Si vacancy near the interface of nitrided SiO2 on Si0.75Ge0.25(110) strained to Si, 2.7 Å from interface 1 on the Si0.75Ge0.25 side, at a site with 2 Ge and 2 Si nearest neighbours by hybrid DFT (HSE06) (remark: one site in one model; a nearby site is lower; a lower state of another sort isn't counted; the defect moves or rebonds away from this site; includes a wider rearrangement of the stack; its rebonding leaves an atom further out short of a bond; this method missed its lab check) → (0/-1) charge transition level above the VBM of Si0.75Ge0.25 0.69 eV, (0/-1) charge transition level below the CBM of Si0.75Ge0.25 0.21 eV, Fermi level above the amorphous SiO2 VBM at which charge states 0 and -1 have equal formation energy 4.46 eV, separation between the amorphous SiO2 conduction-band edge and the 0/-1 trap level, E_C − E_t 3.01 eV